First-principles data

Calculations on rhombohedral In3Ga3Al2Sb8 (space group R3m, #160) with PBEsol yield an average volume per atom of 31.0 Å³/atom.
Calculations on orthorhombic Ti4CN3 (space group Pmmm, #47) with HSE06 yield an average volume per atom of 9.5 Å³/atom.